Calculated properties

Si, antimony on a lattice site adjacent to gold on a lattice site, charge 0, spin 1, about C3v symmetry, nucleus: Si with 4 Si at 2.36 Å, 7.69 Å from the atom with the most spin, mean of 6 alike / DD-PBE0 on HSE06 geometries (remark: the ground state is unsure) / spin density integrated over the atom's Voronoi cell 0.015 electrons
polar orthorhombic HfO₂ in Pca2₁, zirconium at the hafnium position adjacent to titanium at the hafnium position, charge +1, spin 1/2, about C1 symmetry, nucleus: Zr with 7 O at 2.01 to 2.51 Å, part of the defect, 4.68 Å from the atom with the most spin / PBEsol on HSE06 geometries (remark: a lower, rearranged state exists; the electron may be partly the host's own) / spin density integrated over the atom's Voronoi cell 0.001 electrons
hexagonal La2O3 in P-3m1, Cu on La's site, charge +1, spin 1/2, about C1 symmetry, nucleus: La with 7 O at 2.33 to 2.78 Å, 2.78 Å from the atom with the most spin / HSE06 (remark: a lower, rearranged state exists) / spin density integrated over the atom's Voronoi cell -0.005 electrons / local p-channel spin population (PAW-sphere projection) -0.001 electrons / d-orbital spin population in the atom's PAW sphere -0.002 electrons / Nf↑ − Nf↓ in the atom's PAW sphere -0.001 electrons
gallium phosphide (GaP), phosphorus vacancy defect adjacent to magnesium at the gallium position, charge -1, spin 1/2, about Cs symmetry, nucleus: P with 4 Ga at 2.36 to 2.41 Å, 2.41 Å from the atom with the most spin / HSE06 / spin density integrated over the atom's Voronoi cell 0.029 electrons / Ns↑ − Ns↓ in the atom's PAW sphere 0.003 electrons / local p-channel spin population (PAW-sphere projection) 0.010 electrons / d-orbital spin population in the atom's PAW sphere 0.002 electrons